Computed values

[HSE06] In₄AlAs₅ (space group C2): calculated bandgap = 0.76 eV
[r2SCAN] KTa₄BTe₄ (space group Ima2): elastic shear modulus = 11 GPa, Young's modulus = 29 GPa
[a learned potential, on a structure that the potential relaxed and DFT didn't] TaVGe (space group P4/nmm): MLIP-relaxed volume (no DFT relaxation) = 15.16 A^3/atom, MLIP formation energy (MLIP-relaxed structure, no DFT relaxation) = -0.433 eV atom⁻¹, ΔE_MLIP vs. competing phases (MLIP-relaxed, not DFT-relaxed) = 42 meV/atom
[r2SCAN] Sr4LaThW4N12 (space group Cmmm): E_surf for the lowest-energy termination of the most easily formed face = 0.65 J m⁻²
[RPBE] SrLa₂O₄ (130) surface (space group Cmcm): RPBE adsorption energy of C = 4.51 eV
[r2SCAN+rVV10] BiVMoO₇ (space group P1̄): enthalpy of formation = -2.12 eV atom⁻¹
[r2SCAN] Sr₅ZnSn₂N₂ (space group P4/mmm): elastic shear modulus = 34 GPa, Young's modulus = 83 GPa
[r2SCAN] NaNiSi₂O₆ (space group C2/c): largest local moment = 1.99 Bohr magnetons, μ0M = 0.00 T, energy of the lowest non-ferromagnetic order relative to the ferromagnetic state = -32 meV per magnetic atom
[HSE06] Cu2BeSiSe2S2 (space group Pc): atomic volume = 18.4 A^3/atom
[r2SCAN] rhombohedral cadmium metastannate: crystal density = 7.12 g/cm^3, E_hull (compound itself excluded from the hull) = 0 meV/atom, energy of cohesion = 4.18 eV atom⁻¹; vs experimental value: CdSnO3 (perovskite type, Pnma): density = 7.615 g/cm³ (X-ray cell volume)
[r2SCAN] V₃ReFeSb (space group Amm2): largest local moment = 2.42 Bohr magnetons, μ0M = 0.06 T, modulus of the electron spin polarization P(EF) = 7 %
[derived from HSE06, and from the study of self-trapping (r2SCAN+rVV10, with the carrier's self-interaction removed), with any spin-orbit correction] Sm₃Hf(HO₂)(SeO₄)₄(OH)₄·3H₂O (space group P1) (remark: 4f levels left out): calculated energy gap, corrected for any spin-orbit coupling, minus the depth of the self-trapped hole (STH) state measured from the VBM = 0.83 eV
[r2SCAN+U] cubic perovskite AgNiF₃ (space group Pm3̄m): enthalpy of formation = -1.84 eV atom⁻¹
[r2SCAN+rVV10] Bi10PdO9Br10 (space group P-4): crystal density = 8.06 g/cm^3, E_hull (compound itself excluded from the hull) = 94 meV/atom, energy of cohesion = 3.47 eV atom⁻¹
[r2SCAN] MnPd12Au8In3 (space group P3m1), (0001) surface, slab: large: ΔE_O* (r2SCAN) = 2.71 eV, adsorption energy of OOH calculated with the r²SCAN functional = 4.53 eV, r2SCAN adsorption energy of O relative to that of OOH = -1.83 eV
[HSE06] Ca₃UO₄(CO₃)₂ (space group P2₁/c): total magnetic moment per atom = 0.00 μB/atom